* aluminum nitride, complex of Al-site Ga and Al-site Ti, charge 0, spin 1/2, about C1 symmetry, nucleus: Al with 4 N at 1.86 to 1.90 Å, 3.17 Å from the atom with the most spin: PBEsol on HSE06 geometries (remark: the isotropic part lacks core polarization) isotropic ²⁷Al hyperfine coupling a 18.8 MHz, axial ²⁷Al hyperfine coupling b (A∥ = a + 2b) 1.23 MHz
* sapphire (alumina), complex of O-site F and Al-site Y, charge 0, spin 1/2, about C1 symmetry, nucleus: Al with 6 O at 1.85 to 1.98 Å, 5.41 Å from the atom with the most spin: PBEsol on HSE06 geometries (remark: this charge is never the stable one; the isotropic part lacks core polarization) isotropic ²⁷Al hyperfine coupling a 34.0 MHz, axial ²⁷Al hyperfine coupling b (A∥ = a + 2b) 1.16 MHz